DFT results

Task: estimate the r2SCAN+rVV10 result for K₈BC₇ (space group C222) (closely spaced impurity pair) (remark: doubtful: it includes the strain energy of another functional's geometry).
Answer: pair binding energy (negative = bound) -0.864 eV

Q: What does r2SCAN meta-GGA give for TaNbMoAl9 (space group Cm)?
A: The electronic density of states near the Fermi level (within about 0.4 eV) is 0.186 states/eV per atom, the near-EF spin polarization is 16.19 % and the maximum atom-resolved spin moment is 0.509 Bohr magnetons.